First-principles data

At the DFT-PBE level, ordered Hf0.5Ti0.5O2 (#109) (remark: doubtful: it includes the strain energy of another functional's geometry) shows a TiO2–HfO2 mixing energy (P42/mnm endmembers as reference) of 16.91 meV atom⁻¹.